Computed values

BaMg4Zn(101) surface (Pmma), half a plane of Mg termination above Ba
functional: DFT (r2SCAN)
surface relaxation Δz of the outer Mg atoms (relative to the slab center, outward positive): -0.18 Å

V9Te8 (P1)
functional: DFT (r2SCAN)
hull distance: 62 meV/atom
cohesive energy: 4.08 eV atom⁻¹
crystallographic density Dx: 6.23 g/cm³
ΔEf with SOC: -0.527 eV atom⁻¹